Simulation summary

## amorphous SiO2 surface with OH at an areal density of 4.1 nm⁻², C atom (in C2H5Al; bonded to 3 H and C) of the adsorbed product of the step O-H* + O-AlEt2* → (O)2AlEt* + C2H6 (earlier: AlEt3 monomer binds at O-H and loses Et as C2H6), coverage 0.69 per nm²
r2SCAN+rVV10 results
remark: one small patch, and a learned potential made the glass; the surface is metastable, as it has a lower form; the product may have lower forms
d_C-H: 1.09 Å
carbon–carbon bond length: 1.54 Å
z coordinate relative to the highest non-hydrogen atom of the slab without adsorbate: 2.5 Å